DD-PBE0 on HSE06 geometries gives Va_Si in zinc-blende Si0.5Ge0.5 (ordered alloy, charge state -2, S = 1, approximate C3v symmetry) (remark: the ground state is unsure) a total net spin on germanium atoms of 1.24 electrons and a total net spin on silicon atoms of 0.76 electrons.
r2SCAN on HSE06 geometries predicts that Ge_Si–Si_i in diamond cubic Si in Fd-3m (charge state +1, total spin 1/2, point group approx. Cs) (remark: this charge is never the stable one) has a total net spin on germanium atoms of 0.01 electrons and a total net spin on silicon atoms of 0.98 electrons.
PBEsol on HSE06 geometries predicts that Va_O–Va_O in alpha-quartz GeO2 in P3121 (charge state +1, total spin 1/2, approximate point group C1) (remark: this charge is never the stable one) has a total net spin on germanium atoms of 0.66 electrons and a total net spin on oxygen atoms of 0.34 electrons.
DD-PBE0 on HSE06 geometries gives Ge_Si–H_i in low quartz (O2Si) (charge state 0, total spin 1/2, approximate point group C1) (remark: this charge is never the stable one) a total net spin on germanium atoms of 0.56 electrons, a total net spin on hydrogen atoms of 0.00 electrons, a total net spin on oxygen atoms of 0.43 electrons and a total net spin on silicon atoms of 0.01 electrons.